With HSE06//r²SCAN+rVV10, we obtain for the removal of one surface atom as SiF3(g) on H-capped Si0.5Ge0.5(100)-(2×1) (one H per dimer atom) after uptake of 4.9 HF per nm² (periodic surface cell, 1.23 nm² in area) (remark: not checked against measurements; a rebuilt layer, which a real surface needn't reach; an upper bound; one random arrangement of the alloy) a lowest removal energy found among the sites, with any ligands supplied by the surface of 2.90 eV.

With DFT (PBEsol), we obtain for randomly placed Cl atoms on Ru sites in RuAl (Pm-3m, no. 221) (Ru-site fraction 12%, overall site fraction 6.1/100) (remark: many defects may have changed form on relaxing) a root mean square deviation (RMSD) of atomic positions from the lattice sites of 0.22 Å and a largest principal strain against the perfect crystal at equal volume (in any cell, uncertain by up to 2 points) of 0.5 %.

With DFT (LDA), we obtain for monoclinic (P21/c) ZrO2 with Ce on 6.25% of the cation sites, with the dopants filling adjacent cation planes in turn, normal to the polar phase's c axis (stress-free, Zr30Ce2O64 cell) a mean static relative permittivity at constant strain of 20.3, a smallest principal value of ε_r^S (static) of 16.8, an intermediate principal low-frequency dielectric constant at constant strain, ionic plus electronic of 21.1 and a largest principal static relative permittivity ε^S of 23.0.

Calculations on Ni on Hf's site in monoclinic HfO2 (P21/c) (charge -2, spin 1, about C1 symmetry, nucleus: Ni with 4 O at 1.97 to 2.20 Å, part of the defect and with the most spin) with PBEsol on HSE06 geometries (remark: not checked against measurements) yield a nuclear quadrupole coupling constant e²qQ/h of ⁶¹Ni of 8.83 MHz.